- strontium oxyorthosilicate (space group I4/mcm, No. 140), K replacing Sr (8-fold site), sublattice concentration 1/12: TASK net spin magnetisation per cell 1 μB, maximum site-projected spin moment 0.290 μB
- FrNaH2 (space group P4/nmm), neutral H interstitial, 32-atom cell: PBEsol+SOC (remark: doubtful: the cell's symmetry or starting geometry may have kept it from a lower structure) net spin magnetisation per cell 0.996 μB
- Hg4Se3Te3Zn2 (space group Pm, No. 6), As replacing Te (next to 4 Hg), sublattice concentration 1/6: HSE06 (remark: doubtful) net spin magnetisation per cell 0.000 μB, maximum site-projected spin moment 0.000 μB
- 1T-HfS2 (space group P-3m1), Ge substituting for S, 5.56% Ge: r²SCAN (remark: doubtful: the moment doesn't fit the electron count, so bands are partly filled on this k-mesh) net spin magnetisation per cell 1.482 μB, maximum site-projected spin moment 0.430 μB
- LiTl2TiCl6 (space group R-3), Pb substituting for Tl, 1 in 8: r²SCAN net spin magnetisation per cell 5 μB
- stibnite diantimony trisulfide, W replacing Sb (5-fold site), sublattice concentration 1/16: rVV10 net spin magnetisation per cell 2.995 μB, maximum site-projected spin moment 1.416 μB
- AsIn4N2P (space group P-42m, No. 111), Si replacing P, sublattice concentration 1/4: PBEsol (remark: doubtful) net spin magnetisation per cell 0.244 μB, maximum site-projected spin moment 0.031 μB
- Bi2O5Sr2 (space group Pnma, No. 62), Ge replacing Bi (site 1 of 2), sublattice concentration 1/8: AM05 net spin magnetisation per cell 1 μB, maximum site-projected spin moment 0.250 μB
- β-MoSi2 (space group P6222), Mn substituting for Mo, 1 in 9: r²SCAN net spin magnetisation per cell 1.001 μB, maximum site-projected spin moment 1.688 μB
- C2Cr2Hf3N3 (space group R3m, No. 160), S replacing N (site 1 of 3), sublattice concentration 1/12: r²SCAN (remark: doubtful) net spin magnetisation per cell 17.91 μB
- CrNa2ScSe4 (space group P2/m, No. 10), Cl replacing Se (next to 1 Cr, 3 Na and 2 Sc), sublattice concentration 1/16: r2SCAN+rVV10 net spin magnetisation per cell 13 μB, maximum site-projected spin moment 3.619 μB
- zinc-blende CdTe (space group F-43m), Nb substituting for Cd, 12.5% Nb: r²SCAN net spin magnetisation per cell 2.926 μB, maximum site-projected spin moment 1.978 μB